Ge3Sn2C3 in Fmm2 by r2SCAN → formation energy 0.65 eV/atom
beryllium silver tin selenide BeAg2SnSe4 in I-42m by PET-OMat-S (machine-learned potential) → bulk modulus 50 GPa